rev-vdW-DF2 run on SiH3SiH2 on Cl-precovered (7.2 Cl/nm²) Ru/Si-terminated CsCl-type RuSi(110), slab cell with a surface area of 0.97 nm² (remark: the surface itself rearranges; an adsorbate has partly split) finished: minimum bond length from adsorbed-species silicon to surface ruthenium = 2.41 angstrom, nearest-neighbour distance from adsorbate Si to surface Si = 2.62 angstrom, minimum bond length from adsorbed-species hydrogen to surface ruthenium = 1.73 angstrom, length of the longest Si-H bond within the adsorbed species = 1.65 angstrom, Si–Si bond distance in the adsorbate = 2.81 angstrom
r2SCAN run on amorphous In-Ga-Zn-O (In:Ga:Zn = 2:3:1), O atom (bonded to 1 In and 2 Ga; 3.22 Å from the defect) at an O vacancy (charge 0; the missing O was bonded to 1 In and 2 Ga; nearest metals Ga at 1.6 Å, In at 1.7 Å, Ga at 2.2 Å, Zn at 2.9 Å and In at 3.1 Å) (remark: not checked against measurements; a learned potential made the glass; with the core hole its sign may differ) finished: initial-state chemical shift of the O 1s binding energy from its mean in the defect-free film = -0.05 eV, O 1s binding energy shift in the initial-state approximation, relative to the same atom without the defect = -0.15 eV
DD-PBE0 on HSE06 geometries run on HfSiO4 in I4_1/amd, No. 141, F–H complex (F_O–H_i), charge +1, spin 1/2, about C1 symmetry, nucleus: H with 2 O at 1.82 to 2.06 Å, 1 Si at 1.98 Å and 1 F at 2.01 Å, part of the defect and with the most spin (remark: this charge is never the stable one) finished: A_iso(¹H) = 1230 MHz, ¹H anisotropic hyperfine constant b (A∥ = a + 2b) = 4.98 MHz, Voronoi atomic spin population ρ = 0.637 electrons
r2SCAN on HSE06 geometries run on corundum (Al2O3), S dopant on an O site (S_O), charge +1, spin 1/2, about C2 symmetry, nucleus: O with 4 Al at 1.83 to 1.98 Å, 2.91 Å from the atom with the most spin, mean of 2 alike (remark: this charge is never the stable one; the sign means little, as η is near 1) finished: quadrupolar coupling constant χ of oxygen-17 = 2.33 MHz
RPBE run on P at the coincidence interface of Rh(111) with TiN(001), one solute atom per 1.00 nm², matched at 16:11 surface cells, rotated by 4.3°, TiN strained by 2.4% and -0.8% (remark: the same calculation in r2SCAN missed its lab check; an idealized interface, with no sites tried inside the TiN) finished: effect of solute on work of separation, per solute atom, Rice-Wang (positive = cohesion-enhancing, negative = embrittling), Rh-side fracture surface carrying the solute = -0.79 eV
TASK run on In on Al's site near the interface of Al2O3 on As-terminated In0.5Ga0.5As(001), a-Al2O3 region, 1.3 Å from interface 1 (top face of As-terminated In0.5Ga0.5As(001) facing Al2O3), 4-fold coordinated to O (remark: one site in one model; shallow levels aren't counted) finished: equilibrium defect charge state across the full band gap of In0.5Ga0.5As = 0.00 e
HSE06-D3(BJ)//r2SCAN+rVV10 run on amorphous SiO2 surface with a coverage of 4.1 OH/nm², etch step (*O)3SiF + PF5(g) → (*O)2SiF2 + *OPF4 (PF5 breaking the Si-O back bond), 1.45 nm² slab cell, reaction at the Si with starting bonds of 1.58 Å to F and 1.60, 1.61 and 1.63 Å to O, of which the 1.60 Å one is cleaved (remark: r2SCAN+rVV10 missed its lab check on barriers; one patch of a glass that a learned potential made; one site of one small amorphous model; the reference surface relaxed to a lower form; the surface is metastable, as it has a lower form) finished: intrinsic activation barrier (referenced to the adsorbed reactants) = 1.39 eV, transition-state energy relative to the separated reactants = 0.94 eV, backward barrier = 0.78 eV, effective barrier (largest energy rise from an earlier to a later state along the pathway) = 1.39 eV
ωB97X-D3(BJ) run on gaseous Mn(EtCp)(OH)⁻, quintet, anion of: (ethylcyclopentadienyl)(hydroxo)manganese finished: zero-point vibrational energy (ZPVE) = 4.108 eV
r2SCAN on HSE06 geometries run on wurtzite GaN in P63mc, Sn on Ga's site next to a vacancy of Ga, charge +1, spin 3/2, about Cs symmetry, nucleus: Sn with 4 N at 1.99 to 2.08 Å, part of the defect, 4.67 Å from the atom with the most spin (remark: the ground state is unsure) finished: Voronoi atomic spin population ρ = -0.002 electrons
HSE06 on r2SCAN geometries run on In-Zn-O in the amorphous phase (In:Zn at. ratio 2:1), O atom (bonded to 3 In; to 2 In and 1 Zn without the defect; 3.57 Å from the defect) at an O vacancy holding one H (charge +1; as H on metal; the missing O was bonded to 3 In and 1 Zn; nearest metals In at 2.3 Å, In at 2.4 Å, In at 2.4 Å, Zn at 2.7 Å and In at 2.9 Å) (remark: such values missed their lab check; a learned potential made the glass; the structure isn't a minimum in HSE06; includes a lasting rearrangement of the glass; the sign means little, as η is near 1) finished: ¹⁷O quadrupolar coupling constant C_Q = 4.20 MHz
r2SCAN with semicore states run on amorphous In-Zn oxide (In:Zn = 1:3), O atom (bonded to 1 In and 3 Zn at 1.93 to 2.12 Å), defect-free, quenched sample 6 (remark: such values missed their lab check; a learned potential made the glass) finished: ¹⁷O quadrupolar coupling constant C_Q = 2.15 MHz
r2SCAN molecular dynamics run on GaSb in F-43m, No. 216, PKA on the Ga sublattice, E_recoil = 6.91 eV, single run, T = 0 K, N = 144 atoms, CN = 4 (Sb), PKA direction [0.34 0.92 -1], 49° off the PKA→Sb bond vector, impact parameter b = 1.1 Å to Ga 4.2 Å ahead finished: recoil atom kinetic energy after 58.66 fs = 3.13 eV, recoil atom kinetic energy after 88.26 fs = 1.91 eV, recoil atom kinetic energy after 130.11 fs = 0.56 eV, recoil atom kinetic energy after 197.61 fs = 0.08 eV, recoil atom kinetic energy after 295.11 fs = 0.08 eV, recoil atom kinetic energy after 437.61 fs = 0.02 eV
r2SCAN run on Ga3AlP4 in P-43m, interstitial Zn, an ordered alloy finished: Q_Bader(Zn), q = +2 = 0.72 e
HSE06 run on hexagonal La2O3, Hf–Hf complex (Hf_La–Hf_La), charge +1, spin 1/2, about C1 symmetry, nucleus: La with 7 O at 2.38 to 3.04 Å, 3.48 Å from the atom with the most spin, mean of 2 alike (remark: this charge is never the stable one; the isotropic part lacks core polarization) finished: isotropic HFCC for lanthanum-139 = 27.8 MHz, axial component T of the ¹³⁹La A-tensor (A∥ = a_iso + 2T) = 5.80 MHz
rev-vdW-DF2 run on RuCl2(CO)3 adsorbed on Al-terminated RuAl(100) precovered with 22.3 Ru per nm², 1.07 nm² cell (remark: the layer rearranges into a lower form than its reference; an adsorbed state may be short-lived; it may split as it lands; the layer has a lower arrangement that the search missed; the layer is metastable) finished: length of the longest Ru-Cl bond within the adsorbed species = 2.69 angstrom
DD-r2SCAN run on CuAu-I ordered InGaAs2 in P-4m2, In on As's site, an ordered alloy, in its lowest form at each charge (remark: not checked against measurements) finished: V_rel (q = 0) = 10.7 Å3, strain derivative of the formation energy in charge state 0 under tensile biaxial strain in the (001) plane = 44 meV/%, min. dE_f/dε over orientations (uniaxial stress ∥ [100], tetragonal cell, tensile ε > 0, q = 0) = -74 meV/%, formation energy change per unit tensile strain under uniaxial stress along [100] (tetragonal axes), highest value over orientations, q = 0 = 117 meV/%